r2SCAN+rVV10 run on atomic H adsorbed on bare Pt(111), coverage 0.94 per nm² (remark: the program warned about an electronic state) finished: minimum H-Pt distance between adsorbate H and surface Pt = 1.85 Å